[rMS-RPBEl] Li2IrCl6 (R-3), sheet, 1 layer: net moment = 0.11 μB/atom
[HSE06] Ti₅NiGa₄ (#123), (110)-oriented surface, 3.9 Å film: net moment = 0.56 μB/atom
[r2SCAN+rVV10] Fe₄CoSi (#123): net moment = 1.94 μB/atom
[HSE06] Sc6MnAs2, (10-10) film, about 12 Å thick (on the ordered crystal's own axes), with La for the outermost Sc: net moment = 0.12 μB/atom
[mBEEF] NiCu, (001) surface slab, about 12 Å thick, with Ru for the outermost Cu: net moment = 0.62 μB/atom
[HSEsol] Fe2RuNi2Cu (C2): net moment = 1.15 μB/atom
[r²SCAN] Ti₆CoS₂ (#189), (101̄0)-oriented surface, 17.3 Å film: net moment = 0.14 μB/atom
[LDA] MnNi₄Ge₆ (#121): net moment = 0.34 μB/atom
[HSEsol] MnGaB (Cmmm), (110) surface, 8.3 Å film: net moment = 0.86 μB/atom
[HSE06] YMnFeGe₂ (#119), (100)-oriented surface, 7.8 Å film: net moment = 1.31 μB/atom
[mBEEF] YMn₂B₂ (#139): net moment = 0.70 μB/atom
[LDA] ZrTi4Co (P4/mmm): net moment = 0.00 μB/atom